We ran HSE06 on a complex of a substitutional Au impurity and F in an interstitial position in diamond cubic Si (space group No. 227) (net magnetization 0 μB (q = +2), 1 μB (q = +1)) (remark: it has rearranged away from the named sites) and found that its offset ΔQ of the potential energy curve minima for charge states +2 and +1 is 2.42 amu^½ Å and its max. atomic displacement, +2/+1 is 0.15 Å.
When a complex of a Mg substitutional on Si and a N monovacancy in β-Si3N4 (space group No. 176) (N site surrounded by 3 Si atoms averaging 1.73 Å away, m_tot(q = -1) = 0 μB, m_tot(q = -2) = 1 μB) is calculated with r2SCAN, the offset ΔQ of the potential energy curve minima for charge states -1 and -2 is 2.11 amu^½ Å and the max. atomic displacement, -1/-2 is 0.24 Å.